First-principles data

HSE predicts that Mg3Ni2PdGa3 (space group P-6, no. 174) has a theoretical energy gap of 0.00 eV. GGA-PBEsol predicts that an Au dopant on a Zn site (site 2 of 3) in Sr2Zn4In3Ge (space group C222, no. 21) (substituted fraction x = 1/12) has a substitutional energy of -0.48 eV.